Calculated properties

neutral In–N bond hydrolysis in In(OH)₂(H₂O)–NHIn(OH)₂(H₂O) (InN cluster model) in water (3 further explicit waters, in pure water, hydrolysis) was studied in r²SCAN-D4/SMD//B3LYP-D4 (remark: this method missed its lab check; the change with temperature is unreliable; the metal has fewer neighbors than in many solids, so may react far more easily than its film; the metal may hold too few waters; ωB97M-V's barriers on metals are below measured ones; forms with a further bridge, which can be much lower, were left out), where its base-10 logarithm of the per-bond Eyring rate (s⁻¹) in neat water at 80 °C equals 4.0 and its base-10 logarithm of the per-bond Eyring rate (s⁻¹) in neat water at 160 °C equals 5.7. the aqueous cleavage of the Si-B bond of Si(OH)3-BH3⁻ (a cluster model of boron-doped silicon) by HF (3 further explicit waters, etchant at 1 mol/L, direct path with no adduct) was studied in LC-ωPBE-D3(BJ)/SMD//B3LYP-D4 (remark: this method missed its lab check; the change with temperature is unreliable), where its log10 k (Eyring, per bond, k in s⁻¹, 80 °C, 1 M etchant) equals 0.3. Within r²SCAN-D4/SMD//B3LYP-D4, the wet chemical oxidation of the Si-Ge bond in SiGe (cluster model SiH(GeH₃)(OH)-GeH₃) by HO₂⁻ in water (3 further explicit waters, etchant at 1 mol/L, multistep oxidation) (remark: this method missed its lab check; the change with temperature is unreliable; ωB97M-V's barriers for Ge and SiGe are far above those from measured etch rates) is found to have a log10 k (Eyring, per bond, k in s⁻¹, 80 °C, 1 M etchant) of 7.1. the aqueous cleavage of the Si-H bond of Si(GeH3)(SiH3)(OH)-H (a cluster model of SiGe) by OH⁻ (3 further explicit waters, etchant at 1 mol/L, associative path) was studied in ωB97M-V/C-PCM//B3LYP-D4 (remark: this method missed its lab check; the change with temperature is unreliable), where its log10 k (Eyring, per bond, k in s⁻¹, 80 °C, 1 M etchant) equals 5.7. Within ωB97M-V/C-PCM//B3LYP-D4, the aqueous-phase reaction of HF with the cyclic silicon nitride cluster Si(OH)₂NH(SiH₂NH)₂ that breaks the Si–N bond of Si(OH)₂-NH (3 further explicit waters, etchant at 1 mol/L, associative path) (remark: this method missed its lab check; the change with temperature is unreliable; ωB97M-V's Si-N barriers are far below those from measured etch rates) is found to have a log10 k (Eyring, per bond, k in s⁻¹, 80 °C, 1 M etchant) of 4.8. the cleavage of the Si–Cl bond by water, assisted by H₃PO₄, in the Si(SiH₃)₃–Cl cluster model of halogen-etched silicon in aqueous solution (3 further explicit waters, etchant at 1 mol/L, associative path) was studied in PBE0-D3(BJ)/SMD//B3LYP-D4 (remark: this method missed its lab check; the change with temperature is unreliable), where its log10 k (Eyring, per bond, k in s⁻¹, 80 °C, 1 M etchant) equals 4.7 and its log10 k (Eyring, per bond, k in s⁻¹, 160 °C, 1 M etchant) equals 4.5. Within r²SCAN-D4/SMD//B3LYP-D4, OH⁻-induced Si–Si cleavage of SiF₃-SiH₃ in water (cluster model for Si) (3 further explicit waters, etchant at 1 mol/L, associative path) (remark: this method missed its lab check; the change with temperature is unreliable) is found to have a log10 k (Eyring, per bond, k in s⁻¹, 80 °C, 1 M etchant) of 2.7. the aqueous cleavage of the Si-C bond of Si(OH)3-C(SiH3)3 (a cluster model of SiC or SiCO) by OH⁻ (3 further explicit waters, etchant at 1 mol/L, associative path) was studied in ωB97M-V/C-PCM//B3LYP-D4 (remark: this method missed its lab check; the change with temperature is unreliable), where its log10 k (Eyring, per bond, k in s⁻¹, 80 °C, 1 M etchant) equals 3.6.